Calculated properties

HSE gives defect complex of an oxygen vacancy and an added hydrogen atom near the a-SiO2/a-InGaZnO4 heterointerface (z = 6.4 Å into amorphous InGaZnO4, with z = 0 at interface 1) (remark: one site in one model; a nearby site is lower; a lower state of another sort isn't counted; a lower structure may be missing; the passivant doesn't stay bonded at the defect; binding against interstitial H probably comes from the glass's unlike sites, not an attraction; includes a wider rearrangement of the stack; an unsure charge correction; not checked against measurements) a H binding energy relative to interstitial H 6.0 Å into a-InGaZnO4, positive if bound, EF at midgap of a-InGaZnO4 of 0.81 eV.